According to RPBE, Cu/Cu(111), single adatom at a B-type step (remark: the same calculation in r2SCAN+rVV10 missed its lab check on metal adatoms) has an adsorption energy at the step's foot, from the free atom (negative if bound) of -2.826 eV. At the DFT (r2SCAN) level, an O atom (bonded to 1 In and 2 Ga; 2.65 Å from the defect) at an O vacancy holding two H (charge 0; as two H on metals; the missing O was bonded to 1 In, 1 Ga and 2 Zn; nearest metals In at 1.9 Å, Ga at 2.0 Å, Zn at 2.1 Å, Zn at 2.2 Å and Zn at 3.6 Å) in amorphous 2:1:1 indium-gallium-zinc oxide (remark: such values missed their lab check; a learned potential made the glass; the sign means little, as η is near 1) shows a quadrupole coupling C_Q of ¹⁷O of 4.43 MHz and a field-gradient asymmetry η of 0.90. According to hybrid DFT (HSE06), H on O's site in monoclinic ZrO2 (P21/c) (on the 4e site with 3 Zr + 1 O neighbours at a mean 2.21 Å) (remark: this method missed its lab check) has a highest stable charge of 1 e and a lowest stable charge of -1 e. According to r2SCAN-D4//ωB97X-D3(BJ), the electron-induced dipolar dissociation of gaseous SiCl₄ into Cl⁻ and SiCl₃⁺ (remark: not checked against measurements) has a thermochemical threshold energy at 0 K of 8.94 eV. According to RPBE + Boltzmann transport, fluorite-type CoSi2 (Fm-3m) (remark: the same calculation in r2SCAN missed its lab check) has a phonon-limited resistivity at 295 K of 10.5 μΩ cm, a phonon-limited resistivity at 373 K of 13.9 μΩ cm and a phonon-limited resistivity at 673 K of 26.5 μΩ cm. According to HSE06 on r2SCAN geometries, an O atom (neighbours Ga at 1.83 Å (which has 3 O), Ga at 1.90 Å (4 O), In at 2.48 Å (6 O); 3.06 Å from the defect) at an O vacancy holding one H (charge 0; as H on metal; the missing O was bonded to 1 In and 2 Ga; nearest metals Ga at 1.8 Å, Ga at 1.9 Å, In at 2.2 Å, Ga at 3.5 Å and Ga at 3.8 Å) in amorphous 2:3:1 indium-gallium-zinc oxide (remark: not checked against measurements; a learned potential made the glass; this form is never the stable one in HSE06) has an isotropic ¹⁷O hyperfine coupling of -33.1 MHz, a principal ¹⁷O hyperfine value (smallest in size) of -17.7 MHz, a principal ¹⁷O hyperfine value (middle in size) of -18.5 MHz and a principal ¹⁷O hyperfine value (largest in size) of -63.2 MHz. According to ωB97M-V//ωB97X-D3(BJ), the gas-phase dissociative ionization e⁻ + SiHMe2 → SiMe2 + H⁺ + 2 e⁻ (remark: not checked against measurements) has a thermochemical threshold energy at 0 K of 16.13 eV. At the PBE0-D3(BJ)//ωB97X-D3(BJ) level, gaseous Al(NH3) (name: amminealuminium) (remark: not checked against measurements; a structure keeps a stray imaginary mode) shows a vertical ionization energy of 5.04 eV, an adiabatic ionization energy of 5.07 eV and an adiabatic electron affinity (the anion is in loosely held pieces) of 0.17 eV. According to ωB97M-V//r2SCAN+rVV10, trisilylamine adsorbed on bare MgO(100) (coverage 0.71 per nm², intact) (remark: not checked against measurements; at best metastable, as a reacted form is lower in r2SCAN+rVV10) has an adsorption energy (negative if bound) of -1.23 eV. According to optB88-vdW//rev-vdW-DF2, the reaction Al(Me-amd)* → Al* + Me-amd* on Ru(10-11) (Me-amd: N,N'-dimethylacetamidinate) (remark: the same calculation in rev-vdW-DF2 missed its lab check) has an activation barrier from the adsorbed reactant of 0.74 eV. According to RPBE//r2SCAN+rVV10, a neutral S atom on C's site in 4H-SiC(000-1) with hydrogen surface termination (0.98 nm² cell) (remark: r2SCAN+rVV10 missed its lab check; other bonds change too; the dopant has lost some of that site's bonds) has a segregation energy from the fifth atomic layer to the top atomic layer (negative if favourable) of -1.89 eV. At the HSE06 (partly with r2SCAN force constants) + T-matrix and Boltzmann transport level, As substituting for Zn in ZnInGaO₄ (R3m) (ordered model, charge +1, no free-carrier scattering, 1e20 defects/cm³) (remark: the same calculation in r2SCAN missed its lab check on dopants that give free carriers; the real, disordered material conducts heat much less well) shows a mean phonon-defect scattering rate from the mass change alone (0.5 THz) of 0.00010 ns⁻¹, a mean phonon-defect scattering rate from the mass change alone (1 THz) of 0.0018 ns⁻¹, a mean phonon-defect scattering rate from the mass change alone (1.5 THz) of 0.010 ns⁻¹, a mean phonon-defect scattering rate from the mass change alone (2 THz) of 0.044 ns⁻¹, a mean phonon-defect scattering rate from the mass change alone (3 THz) of 0.63 ns⁻¹ and a mean phonon-defect scattering rate from the mass change alone (4 THz) of 2.9 ns⁻¹. According to LAK on r2SCAN geometries, an In atom (bonded to 5 O at 2.08 to 2.22 Å) in amorphous In-Zn oxide (In:Zn = 1:1) (defect-free, quenched sample 4) (remark: such values missed their lab check, which had only other elements; a learned potential made the glass) has a quadrupole coupling C_Q of ¹¹⁵In of 354 MHz. At the B3LYP-D4/C-PCM with 12 explicit outer waters level, the [Fe(CH₅N)(H₂O)₅]3+ cation in aqueous media (octahedral, sextet, ligand bound by 1 amine N; ligand, in any protonation state: methylamine) shows a mean bond length from Fe to the ligand's amine N of 2.133 Å, a mean bond length from Fe to water of 2.045 Å, a number of hydrogen bonds donated to the outer waters of 12 and a number of hydrogen bonds accepted from the outer waters of 2. At the PW6B95-D3(BJ)//ωB97X-D3(BJ) level, the product complex of the gas-phase abstraction Co(tmeda)Cl2 + SiH3 → Co(tmeda)Cl + SiH3Cl (triplet; tmeda: tetramethylethylenediamine) (remark: not checked against measurements; spin-contaminated) shows an enthalpy at 298 K relative to the separated reactants of -117.7 kJ/mol. At the hybrid DFT (HSE06) level, Fe substituting for Si in α-Si₃N₄ (on the 6c site with 4 N neighbours at a mean 1.74 Å) (remark: this method missed its lab check) shows a lowest stable charge of -2 e. At the ωB97M-V//ωB97X-D3(BJ) level, the gas-phase dissociative ionization e⁻ + GaF3(NCMe) → GaF3⁺ + MeCN + 2 e⁻ (NCMe: acetonitrile) (remark: not checked against measurements) shows a thermochemical threshold energy at 0 K of 14.98 eV. According to PBEsol ΔSCF on r2SCAN+rVV10 geometries, an N atom (bonded to 3 H, and to Ti of the surface) of intact adsorbed NH3 on bare C54-TiSi2(001) (coverage 0.64 per nm²) (remark: not checked against measurements; the thin slab distorts; the surface is metastable, as it has a lower form) has a core-level N 1s binding-energy shift (relative to N bonded to 3 H in gaseous NH3, after adding the adsorbate-free surface's work function) of -1.06 eV. At the r2SCAN ΔSCF on r2SCAN+rVV10 geometries level, a C atom (in a molecule with no bond to the surface; bonded to 3 H and C) of intact adsorbed EtOH on hydroxylated α-Al₂O₃(0001) surface with 15.3 bridging OH groups per nm² (coverage 0.73 per nm²) shows a core-level C 1s binding energy (from the vacuum level of the adsorbate-free surface, calibrated to one measured line) of 289.76 eV. According to ωB97X-D3(BJ), gaseous GeCl2(NMe2)2⁻ (doublet, anion of: dichlorobis(dimethylamino)germane) has a Hirshfeld charge on the Ge atom of 0.31 e, a Hirshfeld charge on each Cl atom of -0.38 e, a Hirshfeld charge on each dimethylamido ligand of -0.27 e, a Hirshfeld spin population on the Ge atom of 0.48, a Hirshfeld spin population on each Cl atom of 0.18 and a Hirshfeld spin population on each dimethylamido ligand of 0.08. At the r2SCAN+rVV10 level, polar orthorhombic Hf₀.₅Zr₀.₅O₂ with Ce substituting for 6.25% of the cations ((001) film at -1% biaxial strain, one quasi-random Hf15Zr15Ce2O64 cell, uniform polarization reversal with oxygen crossing the cation planes, through Pbcm) shows a mean travel of the anions relative to the cations of 0.709 Å and an effective charge of an anion over its travel of -2.01 e. According to B2GP-PLYP-D3(BJ)//ωB97X-D3(BJ), the gas-phase DEA reaction ScCl₃(C₂H₄) + e⁻ → ScCl₂(C₂H₄) + Cl⁻ (remark: not checked against measurements) has a thermochemical threshold energy at 0 K of 1.11 eV. At the DFT (PBEsol) level, the band of the Si-Cl stretch of Cl bonded to Si (2 modes per cell) at the reacting site after the step SiH2Cl2(g) → SiH2Cl* + Cl* (at the two atoms of one dimer (bare Si and bare Ge)) on Si(001)-2×1 with all other surface sites capped by H (2.4 nm² cell) (remark: the product may have lower forms) shows a mean length of the stretching bonds of 2.071 Å. At the r2SCAN+rVV10//rev-vdW-DF2 level, the reaction CHOH* → CH* + OH* on Mo/N-terminated β-Mo2N(001) (remark: not checked against measurements; the program warned about an electronic state) shows a reaction energy (each species adsorbed separately) of -1.75 eV. According to CCSD(T)//ωB97X-D3(BJ), the gas-phase ligand exchange SiHCl3 + SiH2I2 → SiHCl2I + SiH2ClI (remark: not checked against measurements) has a reaction enthalpy at 298 K of 6.7 kJ/mol. At the binary-encounter-Bethe (BEB) theory on Hartree-Fock orbitals with an ωB97M-V threshold level, gaseous GeO(OH) (name: hydroxooxogermanium) (remark: not checked against measurements; its ionization threshold is unsure) shows an electron-impact ionization rate coefficient (Maxwellian electrons, kT = 2 eV) of 1.1e-16 m³/s, an electron-impact ionization rate coefficient (Maxwellian electrons, kT = 3 eV) of 9.3e-16 m³/s, an electron-impact ionization rate coefficient (Maxwellian electrons, kT = 5 eV) of 6.5e-15 m³/s and an electron-impact ionization rate coefficient (Maxwellian electrons, kT = 10 eV) of 3.6e-14 m³/s. At the G₀W₀@r2SCAN + r2SCAN relaxation energies level, Sr substituting for Si in 4H-SiC (on the 2a site with 4 C neighbours at a mean 1.88 Å) (remark: the host's gap may be too narrow; not converged with the cell's size; not checked against measurements) shows a transition level above valence band (-1/-2) of 1.96 eV. According to PBEsol on r2SCAN+rVV10 geometries, La substituting for Hf paired with an O vacancy at the 180° domain wall on (010) in polar orthorhombic (Pca2₁) HfO₂ (with the tetragonal pattern kept and the polar layers in register, charge +1, defect at (0, 0, 0) and (-0.25, -0.25, -0.25) of the non-polar parent's cell, 3-fold O site, one defect per 53 Å² of wall, wall moving with oxygen staying in its cation tetrahedron) (remark: not checked against measurements) has a barrier for the same area of wall without the defect of 0.234 eV. According to r2SCAN+rVV10, the etch step *Hf + *OH + HF(g) + HF(g) → *Hf-F + HF(g) + H2O(g) (HF turning OH into H2O, with a second HF as the proton's relay) on hydroxylated monoclinic-phase HfO₂(-111) with a terminal OH density of 2.3 nm⁻², a bridging OH density of 2.3 nm⁻² and 2.3 H₂O per nm² (1.31 nm² cell) (remark: not checked against measurements; a barrierless path may exist; a higher saddle may lie on the way; a lower path may exist; the product is barely a minimum; the saddle covers only a later part of the step; the saddle covers only part of the step) has a reverse barrier (from the adsorbed products) of 0.03 eV. At the scalar-relativistic PBE0 level, an isolated Si⁰–Ta⁰ atom pair (lowest electronic state found, head-on collision, by centre-of-mass energy) (remark: not checked against measurements) shows a distance of closest approach (at 300 eV) of 0.792 Å, a distance of closest approach (at 1000 eV) of 0.560 Å and a distance of closest approach (at 3000 eV) of 0.3913 Å. At the PBEsol on r2SCAN+rVV10 geometries level, Sn-doped rutile TiO₂ (1 Sn replacing Ti in 8 formula units) ((110) film clamped to the lattice of SnO2, space group Cm, the ideal rutile cell's axes a ≤ b) (remark: this method missed its lab check) shows an optical permittivity along a of 6.35, an optical permittivity along b of 6.35 and an optical permittivity along c of 7.09. According to r2SCAN-D4//PBE0-D3(BJ), the gas-phase reaction LaCp2(NHtBu) → LaCp2 + NHtBu (remark: not checked against measurements) has a bond dissociation enthalpy at 298 K of 343.5 kJ/mol.